PtAl in P4/nmm, tetragonal was studied in PBEsol, where its product of resistivity and electron mean free path in the ab plane equals 9.372 10⁻¹⁶ Ω m², its ρλ figure of merit for c-axis transport equals 10.42 10⁻¹⁶ Ω m² and its energy relative to the P213 phase equals 96.32 meV atom⁻¹.
CaScAs in P4/nmm, tetragonal was studied in PBEsol, where its product of resistivity and electron mean free path in the ab plane equals 21.59 10⁻¹⁶ Ω m², its ρλ figure of merit for c-axis transport equals 27.10 10⁻¹⁶ Ω m², its Poisson's ratio (Voigt–Reuss–Hill average) equals 0.216, its longitudinal sound speed in the polycrystalline material equals 5.381 km s⁻¹, its aggregate shear-wave velocity V_S equals 3.239 km s⁻¹ and its Debye temperature from elastic wave velocities equals 376.6 K.
Within PBEsol, YAuZnAl₂ in I4mm, tetragonal is found to have a product of resistivity and electron mean free path in the ab plane of 12.79 10⁻¹⁶ Ω m², a ρλ figure of merit for c-axis transport of 13.87 10⁻¹⁶ Ω m², a Poisson's ratio (Voigt–Reuss–Hill average) of 0.304, a longitudinal sound speed in the polycrystalline material of 4.714 km s⁻¹, an aggregate shear-wave velocity V_S of 2.503 km s⁻¹ and a Debye temperature from elastic wave velocities of 314.2 K.
NbP in R3m, rhombohedral (keeping the ZrP lattice) was studied in r²SCAN, where its product of resistivity and electron mean free path in the ab plane equals 11.09 10⁻¹⁶ Ω m² and its ρλ figure of merit for c-axis transport equals 7.832 10⁻¹⁶ Ω m².
Within PBEsol, Nb2TaMo3 in P4mm is found to have a product of resistivity and electron mean free path in the ab plane of 6.900 10⁻¹⁶ Ω m², a ρλ figure of merit for c-axis transport of 9.997 10⁻¹⁶ Ω m², a Poisson's ratio (Voigt–Reuss–Hill average) of 0.329, a longitudinal sound speed in the polycrystalline material of 5.659 km s⁻¹, an aggregate shear-wave velocity V_S of 2.860 km s⁻¹ and a Debye temperature from elastic wave velocities of 376.3 K.
Within PBEsol, AgSb₂ in P-3m1, trigonal (keeping the CdSb₂ lattice) is found to have a product of resistivity and electron mean free path in the ab plane of 10.56 10⁻¹⁶ Ω m² and a ρλ figure of merit for c-axis transport of 14.23 10⁻¹⁶ Ω m².
Sc₂PSe in P4/mmm, tetragonal (keeping the Sc₂AsSe lattice) was studied in PBEsol, where its product of resistivity and electron mean free path in the ab plane equals 15.16 10⁻¹⁶ Ω m² and its ρλ figure of merit for c-axis transport equals 15.14 10⁻¹⁶ Ω m².
SrLaPd₂ in P4/mmm, tetragonal was studied in PBEsol, where its product of resistivity and electron mean free path in the ab plane equals 17.17 10⁻¹⁶ Ω m², its ρλ figure of merit for c-axis transport equals 16.97 10⁻¹⁶ Ω m², its Poisson's ratio (Voigt–Reuss–Hill average) equals 0.331, its longitudinal sound speed in the polycrystalline material equals 3.346 km s⁻¹, its aggregate shear-wave velocity V_S equals 1.681 km s⁻¹ and its Debye temperature from elastic wave velocities equals 193.5 K.